| Formula | Space group | Theory | Remark | Formation energy [eV per atom] |
|---|---|---|---|---|
| Hf2ZrW3N6 | P3 | DFT-LDA | doubtful: it includes the strain energy of another functional's geometry | -1.6 |
| ZrIr2 | Fd-3m | HSE | doubtful: it includes the strain energy of another functional's geometry | -0.8 |
| CuAg3Cd2Si2S4Te4 | C2 | GGA-PBEsol | - | -0.3 |
| Zr2Ni3Ir | R-3m | PET-OMat-S (machine-learned potential) | - | -0.6 |
| Ba2SrMg | P4mm | r²SCAN | - | 0.0 |
| ZrNbO4F | C2/m | r²SCAN | doubtful: two programs disagree under PBEsol | -3.3 |
| Al2GeTe | I-42d | HSE | - | -0.3 |
| CdHg2Zn2Se5 | Imm2 | r2SCAN+D4+SOC | doubtful: it includes the strain energy of another functional's geometry | -0.6 |
| CrTiSiN | R3m | r²SCAN | - | -0.8 |
| SnSiGe2 | Pmc21 | PET-MAD-S 1.6 (machine-learned potential) | - | 0.1 |
| Sc3Zr2N4 | R-3m | vdW-DF3-opt2 | doubtful: it includes the strain energy of another functional's geometry | -1.9 |
| Nb12Ga6B5C | P-31m | BEEF-vdW | - | -0.5 |
| CaMg2S3 | P-3m1 | revTPSS | doubtful: it includes the strain energy of another functional's geometry | -1.8 |
| La2Zn2AsSbO2 | P4mm | GGA-PBEsol | - | -1.8 |
| LaPdSn | P-62m | TM | doubtful: it includes the strain energy of another functional's geometry | -1.0 |
| Fe5CoPt4 | Pmmm | r2SCAN+rVV10 | doubtful: it includes the strain energy of another functional's geometry | -0.3 |
| Hf10Ga6C | P-31m | HSE | doubtful: it includes the strain energy of another functional's geometry | -0.6 |
| CaRh2GaSi | I4mm | MS0 | doubtful: it includes the strain energy of another functional's geometry | -0.8 |
| Mn3FeAu8Zn4 | Pm-3m | MS2 | doubtful: it includes the strain energy of another functional's geometry | -0.2 |
| La2Ni2Au | Cmmm | WC | doubtful: it includes the strain energy of another functional's geometry | -0.5 |
| Ca3NiMnO6 | R-3c | GGA-PBEsol | not the ground state | -2.4 |
| In12C2PN3 | P1 | GGA-PBEsol | - | 0.4 |
| Ca3Mg4 | I4/mmm | WC | doubtful: it includes the strain energy of another functional's geometry | -0.1 |
| MoRu4Al3 | I4/mmm | MACE-MPA-0 (machine-learned potential) | - | -0.6 |
| Sc4BiS3 | Pmmm | HSE | doubtful: it includes the strain energy of another functional's geometry | -1.6 |
| PdTeO3 | C2/m | rVV10 | - | -0.8 |
| Ti2Ni3Cu | P-3m1 | optB86b-vdW | doubtful: it includes the strain energy of another functional's geometry | -0.4 |
| LiFeHfTiO6 | R3 | GGA-PBEsol | - | -2.6 |
| La2Co3Ir3Rh4 | Imm2 | optPBE-vdW | doubtful: it includes the strain energy of another functional's geometry | -0.2 |
| Mg2YNi | Cmcm | HSE | doubtful: it includes the strain energy of another functional's geometry | -0.3 |
| Fe7Co2 | P-3m1 | optPBE-vdW | doubtful: it includes the strain energy of another functional's geometry | 0.0 |
| LaNiCuSi2 | P4/nmm | r²SCAN | - | -0.7 |